Within RPBE//r2SCAN+rVV10, the reaction Si3H8(g) → Si3H7* + H* (dissociative adsorption) at the two atoms of one dimer (bare Ge and bare Ge) on otherwise H-covered Ge(001)-2×1 (2.56 nm² cell) (remark: not checked against measurements) is found to have an E_ads before reaction (negative = bound) of 0.40 eV and an energy of reaction, from isolated reactants to product of -0.76 eV.

Within r2SCAN+rVV10, the reaction O-SiCl3* + H2O2 → O-SiCl2(OOH)* + HCl (co-reactant's ligand exchange; following O-H* + SiCl4 → O-SiCl3* + HCl; the grafted Si is bonded to one O of the surface) on hydroxylated α-cristobalite SiO2(101) (single silanols, 4.9 OH/nm²) (1.63 nm² cell) (remark: not checked against measurements) is found to have an adsorption energy E_ads of the reactant (negative = exothermic) of -0.71 eV, an overall reaction energy ΔE (isolated reactants → isolated products) of -0.10 eV, a reaction energy from separated reactants to separated products at the most favorable site found of -0.37 eV, a ΔE (separated reactants → adsorbed products, before desorption) of -0.58 eV and a desorption energy of the gaseous byproduct of 0.48 eV.

Within rev-vdW-DF2//r2SCAN+rVV10, the reaction Ti(NMe2)4 → Ti(NMe2)3* + NMe2* (dissociative adsorption) on bare β-Si3N4(0001) (1.50 nm² cell) (remark: not checked against measurements) is found to have an adsorption energy E_ads of the reactant (negative = exothermic) of -5.41 eV and a reaction energy referenced to the separated reactants, for the most favourable site found of -5.23 eV.

The reaction Si-H* + InMe3 → Si-InMe2* + CH4 (ligand exchange on a hydrogen-ended surface) on (110) face of silicon with one hydrogen atom chemisorbed on every outermost atom (1.25 nm² cell) was studied in RPBE//r2SCAN+rVV10 (remark: not checked against measurements), where its adsorption energy E_ads of the reactant (negative = exothermic) equals 0.22 eV, its overall reaction energy ΔE (isolated reactants → isolated products) equals -0.71 eV, its ΔE (separated reactants → adsorbed products, before desorption) equals -0.63 eV and its desorption energy of the gaseous byproduct equals -0.08 eV.